Calculated properties

When the (110) surface of ScInZnSe3 (Cmcm) (3.7 Å film) is calculated with r2SCAN, the electron affinity (EA) is 3.65 eV.
When an Y-on-Zr substitution in InIr₂Zr (P4/mmm, no. 123) (sublattice concentration 1/8) is calculated with r2SCAN+SOC (remark: doubtful: it includes the strain energy of another functional's geometry), the substitution energy is -0.06 eV.
When Ga₄In₅Zn (C2/m, no. 12) is calculated with SG4 (remark: doubtful: it includes the strain energy of another functional's geometry), the ΔE_f is 0.04 eV atom⁻¹.
We ran LDA on the (100) surface of BaMg2AgSi (I4mm) (6.8 Å film) and found that its D(E) averaged from about 0.2 eV below to about 0.2 eV above E_F is 0.644 states/eV per atom.
We ran PBEsol on the (112̄0) SnTi₂O₆ surface (P3̄1m, no. 162) (slab thickness = 10.0 Å) and found that its E_vac − E_VBM is 7.50 eV.
When a neutral Zn-site vacancy (site 1 of 3) in Zn₆Sr₅ (Cmmm, no. 65) (supercell of 33 atoms) is calculated with r2SCAN+SOC, the D(E) averaged from about 0.4 eV below to about 0.4 eV above E_F is 0.799 states/eV per atom.
We ran HSE06 on an In-on-Zn substitution (8-fold site) in Zn₃AuIr₂ (C2/m, no. 12) (sublattice concentration 1/12) and found that its substitution energy is 0.55 eV.
When Ti2NbMoC4 (R-3m) is calculated with PET-OMAD-S (machine-learned potential), the bulk modulus B_0 is 267 GPa.
We ran r2SCAN on ZnPtSrBa (R3m, no. 160) and found that its unit-cell parameter a is 4.473 Å and its c lattice constant is 24.51 Å.
We ran r2SCAN on Ag₄Pd₁₀NbTa (Cmmm, no. 65) and found that its D(E) averaged from about 0.4 eV below to about 0.4 eV above E_F is 0.423 states/eV per atom and its alloy formation enthalpy from the I4/mmm parent compounds NbPd₅Ag₂ and TaPd₅Ag₂ is 0.060 meV atom⁻¹.
We ran WC on Cu₂BeI₄ (I4̄2m, no. 121) (remark: doubtful: it includes the strain energy of another functional's geometry) and found that its ΔE_f is -0.47 eV atom⁻¹.
We ran HSE06+D3 on Ga₂In₅AlTe₄Se₄ (Pm, no. 6) and found that its avg. distance from In to its 4 NNs is 2.761 Å and its avg. distance from Al to its 4 NNs is 2.495 Å.
When PtPdZrSi₂ (I4̄m2, no. 119) is calculated with MACE-MPA-0 (machine-learned potential), the cell volume per atom is 15.9 Å³ per atom.
When the (010) FeSeS surface (P2₁/c, no. 14) (slab thickness = 11.0 Å) is calculated with HISS, the computed minimum direct band gap is 3.085 eV.
When a Cu-on-Si substitution (6-fold site) in Ni₁₂Zr₂Si₇ (P3̄, no. 147) (sublattice concentration 1/14) is calculated with r2SCAN, the unit-cell parameter a is 9.171 Å, the c lattice constant is 3.533 Å, the avg. dopant–NN distance (6 neighbors) is 2.372 Å and the change in average atomic volume is 0.269 %.
When a neutral Yb-site vacancy in RuYb₂H₆ (Fm3̄m, no. 225) (vs. pure elements, 36 atoms/cell) is calculated with LAK (remark: doubtful: it includes the strain energy of another functional's geometry), the ΔE_f is 7.05 eV.
When a Br-on-Te substitution (site 3 of 6) in MoWSTe₃ (Pm, no. 6) (sublattice concentration 1/12) is calculated with r2SCAN, the D(E) averaged from about 0.4 eV below to about 0.4 eV above E_F is 0.301 states/eV per atom.
When a Ge-on-Sn substitution in SnCu₄Ag (F4̄3m, no. 216) (sublattice concentration 1/4) is calculated with SOGGA, the D(E) averaged from about 0.4 eV below to about 0.4 eV above E_F is 0.368 states/eV per atom.
We ran SevenNet-0 (machine-learned potential) on MoSrF₆ (I4/m, no. 87) and found that its bulk modulus B_0 is 29 GPa.
We ran MS-B86bl on an As-on-P substitution (site 1 of 2) in HfY₅P₆ (C2/m, no. 12) (sublattice concentration 1/18) (remark: doubtful: it includes the strain energy of another functional's geometry) and found that its substitution energy is 0.27 eV.
We ran HSE06 on a sheet of As2Se3 and found that its electron affinity (EA) is 4.50 eV.
We ran PBEsol on a neutral Au antisite on the Ru site in AuRu₂Sc₃ (P4/mmm, no. 123) (vs. pure elements, 24 atoms/cell) and found that its ΔE_f is -0.36 eV.
We ran rev-vdW-DF2 on a Si-on-Ga substitution (3-fold site) in SnGa₅Ba₅ (P6̄m2, no. 187) (sublattice concentration 1/20) and found that its D(E) averaged from about 0.4 eV below to about 0.4 eV above E_F is 0.408 states/eV per atom.
When Ge substituting for C in BeCN2 (I-4m2) (1 in 9) is calculated with HSE06 (remark: doubtful: it includes the strain energy of another functional's geometry), the substitution energy is 4.18 eV.
When the (100) SnAg₅ surface (Cmmm, no. 65) (slab thickness = 6.3 Å) is calculated with r2SCAN, the E_vac − E_F is 4.25 eV.
We ran HSE06 on PtIrRu₄W₂ (Amm2, no. 38) and found that its cell volume per atom is 14.0 Å³ per atom.
We ran PBEsol on Ga₃Rh₂IrFe₃Ti₂Hf (Cm, no. 8) and found that its cell volume per atom is 13.3 Å³ per atom.
We ran WC on the (100) AuRhZr surface (I4mm, no. 107) (slab thickness = 8.5 Å) and found that its E_vac − E_F is 3.62 eV.
We ran PBEsol on neutral interstitial Mn in MnBaS₂O₈ (P321, no. 150) (supercell of 36 atoms) and found that its total spin moment per cell is 18 μB and its highest spin moment of any atom is 4.048 μB.
We ran r2SCAN on neutral interstitial I in KICl₂ (potassium dichloroiodate) (R3̄m, no. 166) (supercell of 28 atoms) and found that its total spin moment per cell is 1 μB and its highest spin moment of any atom is 0.491 μB.
We ran rev-vdW-DF2 on a neutral Ca vacancy (site 1 of 2) in Ca3Pd2As4 (C2/m) (36-atom cell) (remark: doubtful) and found that its D(E) averaged from about 0.4 eV below to about 0.4 eV above E_F is 0.392 states/eV per atom.
We ran r2SCAN on Pb substituting for In (site 2 of 2) in TlInBr3 (R3) (1 in 6) and found that its substitution energy is 0.19 eV.